Calculated properties

Task: estimate the DFT-r2SCAN result for DyNiGe3 in Cmmm.
Answer: enthalpy of formation -0.61 eV atom⁻¹

Task: estimate the r2SCAN+rVV10 result for Rh2Si2Se in P21.
Answer: ρ 7.20 g cm⁻³, energy above the convex hull of competing phases 69 meV/atom and density of states at the Fermi level 0.16 per eV per atom

Q: What does r2SCAN+rVV10 give for In3Ge3Te5 in P1?
A: The ρ is 5.58 g cm⁻³, the cohesive energy of the solid is 3.16 eV atom⁻¹ and the density of states at the Fermi level is 0.038 per eV per atom.

Q: What does r2SCAN+U give for FeSc2TiO5N in P-6m2?
A: The enthalpy of formation is -2.87 eV atom⁻¹.

Q: What does DFT-r2SCAN give for HfSn2 in P4/mmm?
A: The ρ is 9.60 g cm⁻³, the cohesive energy of the solid is 4.50 eV atom⁻¹ and the density of states at the Fermi level is 0.224 per eV per atom.

Q: What does DFT-r2SCAN give for Ba5CuC2O2 in Pm (remark: the magnetic order is undecided)?
A: The net spin moment is 0.04 μB per atom.

Task: estimate the r2SCAN+rVV10 result for Ir2B in Pmmn (no spin).
Answer: enthalpy of formation -0.09 eV atom⁻¹

Q: What does r2SCAN+rVV10 give for Y2VTe5 in C2/m (remark: the magnetic order is undecided)?
A: The net spin moment is 0.00 μB per atom.